Relaxed structures from a DFT study of the etch step CH2F2(g) → CH2F (on 1 O and 1 Ti) + F (on 1 Ti) (CH2F2 breaking its C-F bond) on bare tetragonal SrTiO3(001), TiO2-ended

They can include metastable forms and reference structures, such as a clean host or a free molecule. Learned potentials proposed many of the starting structures, and made any amorphous part.

A slab (CF2H2O64Sr16Ti24), relaxed in r2SCAN+rVV10 with the first 40 atoms held:
109
Lattice="11.0046 0 0 0 11.0046 0 0 0 25" pbc="T T F"
O 1.368 1.44 6.019
O 4.113 1.425 6.011
O 6.871 1.44 6.019
O 9.615 1.425 6.011
O 1.376 4.192 6.007
O 4.133 4.176 6
O 6.878 4.192 6.007
O 9.636 4.176 6
O 1.368 6.943 6.019
O 4.113 6.928 6.011
O 6.871 6.943 6.019
O 9.615 6.928 6.011
O 1.376 9.694 6.007
O 4.133 9.679 6
O 6.878 9.694 6.007
O 9.636 9.679 6
Ti 2.747 2.672 6.094
Ti 8.249 2.672 6.094
Ti 5.495 5.42 6.092
Ti 10.997 5.42 6.092
Ti 2.747 8.175 6.094
Ti 8.249 8.175 6.094
Ti 5.495 10.922 6.092
Ti 10.997 10.922 6.092
Sr -0.001 2.709 7.84
Sr 5.502 2.709 7.84
Sr 2.739 5.46 7.839
Sr 8.241 5.46 7.839
Sr -0.001 8.211 7.84
Sr 5.502 8.211 7.84
Sr 2.739 10.963 7.839
Sr 8.241 10.963 7.839
O 5.492 0.015 7.94
O 10.994 0.015 7.94
O 2.755 2.787 7.94
O 8.258 2.787 7.94
O 5.492 5.518 7.94
O 10.994 5.518 7.94
O 2.755 8.29 7.94
O 8.258 8.29 7.94
O 1.485 1.286 9.849
O 7.003 6.8 9.848
O 6.993 1.294 9.878
O 4.24 1.517 9.887
O 9.745 1.527 9.893
Ti 2.735 2.666 9.909
Ti 8.244 2.672 9.892
O 1.264 4.049 9.899
O 6.77 4.048 9.895
O 4.022 4.268 9.949
O 9.518 4.277 9.921
Ti 5.484 5.431 9.907
Ti 10.979 5.43 9.891
O 1.491 6.796 9.862
O 4.24 7.026 9.885
O 9.75 7.03 9.894
Ti 2.742 8.17 9.889
Ti 8.243 8.175 9.891
O 1.259 9.546 9.905
O 6.762 9.549 9.898
O 4.009 9.773 9.92
O 9.513 9.781 9.917
Ti 5.472 10.927 9.893
Ti 10.982 10.932 9.891
O 5.519 0.028 11.85
O 2.697 2.689 11.848
O 5.581 5.595 11.838
O 0.026 0.042 11.853
Sr 5.47 2.725 11.926
O 8.251 2.749 11.851
O 0.036 5.546 11.852
Sr 2.716 5.473 11.933
Sr 8.22 5.485 11.948
O 2.739 8.224 11.855
O 8.247 8.246 11.85
Sr 10.974 8.24 11.944
Sr 2.713 10.983 11.95
Sr 8.218 10.981 11.944
Sr 10.979 2.737 11.951
Sr 5.472 8.232 11.953
O 4.18 4.138 13.563
Ti 2.665 2.719 13.726
Ti 8.169 2.739 13.694
Ti 5.428 5.485 13.7
Ti 10.925 5.502 13.693
Ti 2.671 8.245 13.698
Ti 8.168 8.24 13.698
Ti 5.427 10.998 13.693
Ti 10.918 10.999 13.696
O 1.418 1.382 13.83
O 4.172 1.371 13.787
O 6.922 1.385 13.794
O 9.67 1.373 13.788
O 1.437 4.136 13.789
O 6.926 4.131 13.783
O 9.686 4.131 13.761
O 4.167 6.859 13.806
O 6.932 6.895 13.812
O 9.678 6.878 13.783
O 1.428 9.63 13.772
O 4.179 9.625 13.762
O 6.93 9.64 13.778
O 9.685 9.633 13.762
O 1.432 6.877 13.859
H 2.881 5.289 15.396
F 3.203 3.382 15.974
F 4.755 4.98 16.076
C 3.404 4.739 16.177
H 3.108 4.953 17.202

A slab (CF2H2O64Sr16Ti24), relaxed in r2SCAN+rVV10 with the first 40 atoms held:
109
Lattice="11.0046 0 0 0 11.0046 0 0 0 25" pbc="T T F"
O 1.368 1.44 6.019
O 4.113 1.425 6.011
O 6.871 1.44 6.019
O 9.615 1.425 6.011
O 1.376 4.192 6.007
O 4.133 4.176 6
O 6.878 4.192 6.007
O 9.636 4.176 6
O 1.368 6.943 6.019
O 4.113 6.928 6.011
O 6.871 6.943 6.019
O 9.615 6.928 6.011
O 1.376 9.694 6.007
O 4.133 9.679 6
O 6.878 9.694 6.007
O 9.636 9.679 6
Ti 2.747 2.672 6.094
Ti 8.249 2.672 6.094
Ti 5.495 5.42 6.092
Ti 10.997 5.42 6.092
Ti 2.747 8.175 6.094
Ti 8.249 8.175 6.094
Ti 5.495 10.922 6.092
Ti 10.997 10.922 6.092
Sr -0.001 2.709 7.84
Sr 5.502 2.709 7.84
Sr 2.739 5.46 7.839
Sr 8.241 5.46 7.839
Sr -0.001 8.211 7.84
Sr 5.502 8.211 7.84
Sr 2.739 10.963 7.839
Sr 8.241 10.963 7.839
O 5.492 0.015 7.94
O 10.994 0.015 7.94
O 2.755 2.787 7.94
O 8.258 2.787 7.94
O 5.492 5.518 7.94
O 10.994 5.518 7.94
O 2.755 8.29 7.94
O 8.258 8.29 7.94
O 1.488 1.293 9.884
O 6.995 1.293 9.878
O 4.238 1.519 9.93
O 9.744 1.531 9.902
Ti 2.738 2.679 9.912
Ti 8.247 2.674 9.89
O 1.248 4.047 9.868
O 6.759 4.043 9.881
O 4.01 4.278 9.906
O 9.505 4.282 9.916
Ti 5.481 5.425 9.889
Ti 10.98 5.426 9.891
O 1.496 6.795 9.885
O 6.999 6.789 9.887
O 4.247 7.028 9.902
O 9.75 7.032 9.898
Ti 2.747 8.175 9.894
Ti 8.243 8.179 9.891
O 1.255 9.545 9.892
O 6.765 9.533 9.86
O 4.009 9.777 9.909
O 9.509 9.784 9.912
Ti 5.484 10.921 9.905
Ti 10.983 10.927 9.892
O 2.702 2.817 11.844
O 5.591 10.958 11.842
O 0.021 0.017 11.852
Sr 5.477 2.736 11.917
Sr 10.982 2.736 11.945
O 8.234 2.766 11.854
O 0.031 5.514 11.853
O 5.531 5.502 11.852
Sr 5.479 8.24 11.946
Sr 10.978 8.235 11.942
O 2.751 8.265 11.852
O 8.249 8.27 11.851
Sr 2.721 10.991 11.935
Sr 2.722 5.478 11.954
Sr 8.224 5.484 11.951
Sr 8.222 10.985 11.954
O 4.166 1.357 13.567
Ti 2.657 2.748 13.725
Ti 8.179 2.744 13.697
Ti 5.433 5.5 13.693
Ti 10.926 5.5 13.696
Ti 2.669 8.247 13.695
Ti 8.171 8.253 13.699
Ti 5.417 10.994 13.706
Ti 10.929 10.994 13.693
O 1.417 1.391 13.789
O 6.906 1.404 13.817
O 9.665 1.365 13.777
O 1.441 4.139 13.816
O 4.211 4.11 13.796
O 6.943 4.137 13.838
O 9.695 4.12 13.767
O 1.42 6.893 13.79
O 4.169 6.865 13.773
O 6.922 6.889 13.783
O 9.673 6.865 13.778
O 1.436 9.64 13.79
O 4.189 9.627 13.779
O 6.948 9.634 13.809
O 9.696 9.622 13.772
H 5.309 2.598 15.38
F 4.998 0.72 16.049
F 3.411 2.288 15.983
C 4.766 2.075 16.164
H 5 2.358 17.188

A slab (CF2H2O64Sr16Ti24), relaxed in r2SCAN+rVV10 with the first 40 atoms held:
109
Lattice="11.0046 0 0 0 11.0046 0 0 0 25" pbc="T T F"
O 1.368 1.44 6.019
O 4.113 1.425 6.011
O 6.871 1.44 6.019
O 9.615 1.425 6.011
O 1.376 4.192 6.007
O 4.133 4.176 6
O 6.878 4.192 6.007
O 9.636 4.176 6
O 1.368 6.943 6.019
O 4.113 6.928 6.011
O 6.871 6.943 6.019
O 9.615 6.928 6.011
O 1.376 9.694 6.007
O 4.133 9.679 6
O 6.878 9.694 6.007
O 9.636 9.679 6
Ti 2.747 2.672 6.094
Ti 8.249 2.672 6.094
Ti 5.495 5.42 6.092
Ti 10.997 5.42 6.092
Ti 2.747 8.175 6.094
Ti 8.249 8.175 6.094
Ti 5.495 10.922 6.092
Ti 10.997 10.922 6.092
Sr -0.001 2.709 7.84
Sr 5.502 2.709 7.84
Sr 2.739 5.46 7.839
Sr 8.241 5.46 7.839
Sr -0.001 8.211 7.84
Sr 5.502 8.211 7.84
Sr 2.739 10.963 7.839
Sr 8.241 10.963 7.839
O 5.492 0.015 7.94
O 10.994 0.015 7.94
O 2.755 2.787 7.94
O 8.258 2.787 7.94
O 5.492 5.518 7.94
O 10.994 5.518 7.94
O 2.755 8.29 7.94
O 8.258 8.29 7.94
O 1.497 1.287 9.886
O 7.003 1.29 9.889
O 4.253 1.528 9.89
O 9.753 1.532 9.885
Ti 2.747 2.671 9.914
Ti 8.253 2.67 9.894
O 1.253 4.042 9.905
O 6.758 4.04 9.907
O 4.006 4.283 9.907
O 9.504 4.284 9.9
Ti 5.479 5.422 9.894
Ti 10.977 5.423 9.892
O 1.494 6.792 9.887
O 6.998 6.792 9.878
O 4.245 7.034 9.892
O 9.749 7.035 9.888
Ti 2.745 8.172 9.893
Ti 8.245 8.175 9.891
O 1.252 9.543 9.898
O 6.757 9.543 9.893
O 4.004 9.783 9.91
O 9.506 9.785 9.908
Ti 5.474 10.928 9.894
Ti 10.981 10.928 9.89
O 0.003 0.024 11.849
O 5.521 0.012 11.849
O 5.518 5.534 11.848
O 10.996 5.524 11.848
O 8.253 8.253 11.849
O 2.769 2.748 11.852
O 8.287 2.753 11.856
Sr 2.718 5.469 11.949
Sr 8.219 5.478 11.945
Sr 5.475 8.235 11.945
Sr 10.976 8.233 11.939
O 2.752 8.26 11.852
Sr 8.219 10.981 11.947
Sr 5.474 2.73 11.952
Sr 10.993 2.731 11.957
Sr 2.72 10.991 11.956
Ti 2.684 2.744 13.74
Ti 8.179 2.742 13.7
O 1.424 4.129 13.75
Ti 5.425 5.499 13.693
Ti 10.923 5.505 13.692
Ti 2.674 8.242 13.695
Ti 8.172 8.242 13.694
Ti 5.427 10.993 13.695
Ti 10.924 10.986 13.688
O 1.418 1.383 13.778
O 4.175 1.36 13.773
O 6.928 1.385 13.781
O 9.683 1.366 13.826
O 4.19 4.125 13.756
O 6.938 4.13 13.771
O 9.698 4.119 13.814
O 1.415 6.886 13.784
O 4.164 6.868 13.785
O 6.919 6.887 13.788
O 9.665 6.87 13.784
O 1.43 9.635 13.791
O 4.185 9.622 13.773
O 6.936 9.633 13.783
O 9.685 9.62 13.765
H 0.535 2.88 15.757
F 2.539 2.769 15.986
C 1.252 2.518 16.495
H 1.204 1.449 16.697
F 1.158 3.213 17.643
